First-principles data

Ta substituting for one Rh atom in the outermost plane of stepped Rh(211) by rev-vdW-DF2 → Ta height above the topmost atoms of the clean surface -0.02 Å, displacement Δr of Ta from its nominal lattice site 0.07 Å, shortest d(Ta–Rh) 2.53 Å, q_Bader(Ta) 1.21 e, largest host-lattice atomic displacement u_max 0.08 Å